DFT results

With HSE06, we obtain for O8 Pb3 V2 (No. 166) a calculated min. direct gap of 4.42 eV, a volumetric mass density of 7.44 g/cm^3 and a formation energy ΔE_cp relative to the most competing phases of 34 meV per atom.

Calculations on olivine-type Ca₂GeO₄ with HSE06 yield a calculated min. direct gap of 5.54 eV.

Calculations on AlTa2O6 (P42/mnm) with r2SCAN0 yield a calculated min. direct gap of 2.61 eV, a volumetric mass density of 8.50 g/cm^3 and a formation energy ΔE_cp relative to the most competing phases of 30 meV per atom.

With r²SCAN, we obtain for Bi3 Mg4 Rb1 (No. 123) a calculated min. direct gap of 1.06 eV.